With r2SCAN+rVV10, we obtain for a shorted capacitor of wurtzite ZnO (0001) between Cu(111) electrodes (8 cation planes thick, fcc Cu strained to fit the film, abrupt single-domain model) (remark: not checked against measurements; a band edge is near the Fermi level in r2SCAN+rVV10, so carriers may spill into the film) an out-of-plane polarization at the film center normalized to the bulk value of 102 %.
Calculations on a metal-ferroelectric-metal stack of (111)-oriented Pca2_1 Hf0.5Zr0.5O2 and Pt(111) electrodes at zero bias (6 cation planes thick, ordered alloy, fcc Pt strained to fit the film, abrupt single-domain model, polarization counted from cubic fluorite, with 1/2 H added for each outermost cation at its top interface, polarized away from the top interface) with r2SCAN+rVV10 (remark: not checked against measurements) yield an out-of-plane polarization at the film center normalized to the bulk value of 106 %.